DFT results

| formula | functional | remark | result |
|---|---|---|---|
| *SiClF2 → *SiF2 + *Cl on C54-TiSi2(111) (Si-terminated) | RPBE//rev-vdW-DF2 | the saddle has no imaginary mode on a rigid slab | activation barrier from the adsorbed reactant 0.23 eV |
| the reaction cyclo[CH(CH3)CH2CH2CH2CH2]* → cyclo[C(CH3)CH2CH2CH2CH2]* + H* on Rh(111) | optB88-vdW//rev-vdW-DF2 | the same calculation in rev-vdW-DF2 missed its lab check | activation barrier from the adsorbed reactant 0.88 eV; energy of the transition state relative to the gas-phase reactant 0.01 eV |